CGeSi4 (Imm2), (010)-oriented surface, film thickness 7.2 Å by DFT (PBE) => density of electronic states g(E) within roughly 0.2 eV on either side of the Fermi level 0.234 states/eV per atom
ScNbC2 (R-3m) by DFT (PBEsol) => density of electronic states g(E) within roughly 0.2 eV on either side of the Fermi level 0.161 states/eV per atom, Fermi-surface average of vF 5.366 10⁵ m/s
IrO2 (iridium dioxide), film with its surfaces parallel to the (100) planes, ca. 9 Å thick by DFT (PBEsol) => density of electronic states g(E) within roughly 0.2 eV on either side of the Fermi level 0.754 states/eV per atom
SnPbGe2 (R3m), (11-20)-oriented surface, film thickness 8.9 Å by PBE+D3(BJ) (remark: doubtful) => density of electronic states g(E) within roughly 0.2 eV on either side of the Fermi level 0.141 states/eV per atom
Ir (iridium), film with its surfaces parallel to the (111) planes, ca. 11 Å thick by DFT (r2SCAN) => density of electronic states g(E) within roughly 0.2 eV on either side of the Fermi level 1.067 states/eV per atom
TaSnSe4 (P2/m), two-dimensional crystal, 1 monolayer by optB88-vdW => density of electronic states g(E) within roughly 0.2 eV on either side of the Fermi level 0.431 states/eV per atom
Ti2CoAl3 (P4mm), (110)-oriented surface, film thickness 6.1 Å by DFT (PBEsol) => density of electronic states g(E) within roughly 0.2 eV on either side of the Fermi level 1.071 states/eV per atom
Nb4CN2 (I-4m2), (100)-oriented surface, film thickness 6.6 Å by DFT (PBE) => density of electronic states g(E) within roughly 0.2 eV on either side of the Fermi level 0.517 states/eV per atom